Within r2SCAN, hexagonal GaIn2Mg6 (P-62m) is found to have a nearest neighbours (Mg–Ga) of 2.77 Å and a nearest neighbours (Mg–In) of 2.96 Å. Within r²SCAN+rVV10, CsBr3 (Pnma) is found to have a nearest neighbours (Br–Br) of 2.50 Å and a nearest neighbours (Cs–Br) of 3.51 Å. rhombohedral Pt2PdCo (R3m) was studied in r2SCAN, where its nearest neighbours (Co–Pt) equals 2.60 Å and its nearest neighbours (Pd–Pd) equals 2.73 Å. Within r²SCAN+rVV10, monoclinic PaPm2Rb2S6 (C2/m) is found to have a nearest neighbours (Pa–S) of 2.74 Å, a nearest neighbours (Pm–S) of 2.82 Å and a nearest neighbours (Rb–S) of 3.35 Å. tetragonal InZnSc2 (P4/mmm) was studied in r2SCAN, where its nearest neighbours (Sc–In) equals 2.99 Å and its nearest neighbours (Sc–Zn) equals 2.99 Å. Within r2SCAN, Pt7In (Fm-3m) is found to have a nearest neighbours (Pt–In) of 2.81 Å and a nearest neighbours (Pt–Pt) of 2.81 Å. monoclinic GaZnSc4 (C2/m) was studied in r2SCAN, where its nearest neighbours (Sc–Zn) equals 2.89 Å and its nearest neighbours (Sc–Ga) equals 2.91 Å. triclinic K2H7P3O9 (P-1) was studied in r2SCAN, where its nearest neighbours (H–O) equals 1.00 Å, its nearest neighbours (H–P) equals 1.40 Å, its nearest neighbours (P–O) equals 1.49 Å and its nearest neighbours (K–O) equals 2.71 Å. KTlSO4 (P21/m) was studied in r2SCAN, where its nearest neighbours (S–O) equals 1.48 Å, its nearest neighbours (K–O) equals 2.69 Å and its nearest neighbours (Tl–O) equals 2.84 Å. hexagonal Cu2Ni6V (P-62m) was studied in r2SCAN, where its nearest neighbours (Ni–Cu) equals 2.37 Å and its nearest neighbours (V–Ni) equals 2.38 Å. Within r²SCAN+U, cubic HfPuK2O6 (Fm-3m) is found to have a nearest neighbours (Pu–O) of 2.07 Å, a nearest neighbours (Hf–O) of 2.08 Å and a nearest neighbours (K–O) of 2.93 Å. Ti2MoGe (P4/mmm) was studied in r2SCAN, where its nearest neighbours (Ti–Ge) equals 2.72 Å and its nearest neighbours (Ti–Mo) equals 2.72 Å. Within r²SCAN+rVV10, monoclinic Sc2HoRb3S6 (C2/m) is found to have a nearest neighbours (Sc–S) of 2.63 Å, a nearest neighbours (Ho–S) of 2.72 Å and a nearest neighbours (Rb–S) of 3.22 Å. monoclinic TaLa2KO6 (C2/m) was studied in r2SCAN, where its nearest neighbours (Ta–O) equals 1.84 Å, its nearest neighbours (La–O) equals 2.37 Å and its nearest neighbours (K–O) equals 2.62 Å. Within r2SCAN, monoclinic Sn2In2Ir3 (C2/m) is found to have a nearest neighbours (Ir–Ir) of 2.68 Å, a nearest neighbours (Ir–In) of 2.69 Å and a nearest neighbours (Ir–Sn) of 2.70 Å. triclinic C18H12CrF6 (P-1) was studied in r²SCAN+rVV10, where its nearest neighbours (C–H) equals 1.08 Å, its nearest neighbours (C–F) equals 1.33 Å and its nearest neighbours (Cr–C) equals 2.13 Å. C5H4OS3 (P21/c) was studied in r²SCAN+rVV10, where its nearest neighbours (C–H) equals 1.09 Å, its nearest neighbours (C–O) equals 1.21 Å, its nearest neighbours (C–C) equals 1.35 Å and its nearest neighbours (C–S) equals 1.72 Å. Within r2SCAN, cubic PdV6Si (Pm-3) is found to have a nearest neighbours (V–V) of 2.32 Å, a nearest neighbours (V–Si) of 2.64 Å and a nearest neighbours (V–Pd) of 2.66 Å. monoclinic OsCuPbO5 (C2/c) was studied in r²SCAN+U, where its nearest neighbours (Os–O) equals 1.82 Å, its nearest neighbours (Cu–O) equals 1.94 Å and its nearest neighbours (Pb–O) equals 2.42 Å. hexagonal InIrGd (P-62m) was studied in r2SCAN, where its nearest neighbours (Ir–In) equals 2.76 Å and its nearest neighbours (Gd–Ir) equals 3.02 Å. cubic BiHgMgLi (F-43m) was studied in r2SCAN, where its nearest neighbours (Li–Bi) equals 3.10 Å, its nearest neighbours (Li–Hg) equals 3.10 Å and its nearest neighbours (Mg–Hg) equals 3.10 Å. Within r2SCAN, Re3HS4 (C2/m) is found to have a nearest neighbours (Re–H) of 1.79 Å and a nearest neighbours (Re–S) of 2.39 Å. triclinic C40H34N4 (P-1) was studied in r²SCAN+rVV10, where its nearest neighbours (H–N) equals 1.01 Å, its nearest neighbours (C–H) equals 1.08 Å, its nearest neighbours (C–C) equals 1.33 Å and its nearest neighbours (C–N) equals 1.37 Å. Within r2SCAN, tetragonal ZnTi4Zr (P4/mmm) is found to have a nearest neighbours (Ti–Zn) of 2.75 Å, a nearest neighbours (Ti–Ti) of 2.83 Å and a nearest neighbours (Zr–Zr) of 2.99 Å. triclinic C13H16N2S (P-1) was studied in r²SCAN+rVV10, where its nearest neighbours (H–N) equals 1.02 Å, its nearest neighbours (C–H) equals 1.08 Å, its nearest neighbours (C–N) equals 1.33 Å, its nearest neighbours (C–C) equals 1.34 Å and its nearest neighbours (C–S) equals 1.69 Å. Within r2SCAN, TiCo6Al5 (Cmmm) is found to have a nearest neighbours (Co–Al) of 2.47 Å and a nearest neighbours (Ti–Co) of 2.48 Å. Within r2SCAN, rhombohedral YCeP2 (R-3m) is found to have a nearest neighbours (Y–P) of 2.87 Å and a nearest neighbours (Ce–P) of 2.93 Å. Within r²SCAN+rVV10, cubic Yb4As3 is found to have a nearest neighbours (Yb–As) of 2.88 Å. MgPt3In2 (P2/m) was studied in r2SCAN, where its nearest neighbours (Mg–Pt) equals 2.79 Å and its nearest neighbours (Pt–In) equals 2.81 Å. CsAc2PtO5 (P4/mbm) was studied in r2SCAN, where its nearest neighbours (Pt–O) equals 1.97 Å, its nearest neighbours (Ac–O) equals 2.48 Å and its nearest neighbours (Cs–O) equals 2.98 Å. cubic GaFe6Y12 (Im-3) was studied in r2SCAN, where its nearest neighbours (Fe–Fe) equals 2.19 Å, its nearest neighbours (Y–Fe) equals 2.78 Å and its nearest neighbours (Y–Ga) equals 3.44 Å. Within r2SCAN, hexagonal FeCr4Ti9 (P6_3/mmc) is found to have a nearest neighbours (Ti–Fe) of 2.36 Å, a nearest neighbours (Cr–Cr) of 2.50 Å and a nearest neighbours (Ti–Cr) of 2.68 Å.